Calculated properties

In-site vanadium in c-In<sub>2</sub>O<sub>3</sub> (charge +1, spin 1/2, on the In site with 6 O at a mean 2.19 Å, about C2 symmetry, nucleus: V with 6 O at 1.88 to 2.19 Å, part of the defect and with the most spin) was studied in r2SCAN on HSE06 geometries (remark: transition-metal guests' couplings missed their lab check; the orbital term is left out, and may be large), where its A<sub>iso</sub>(⁵¹V) equals -98.0 MHz and its dipolar ⁵¹V hyperfine coupling T (A∥ = a<sub>iso</sub> + 2T) equals -98.5 MHz.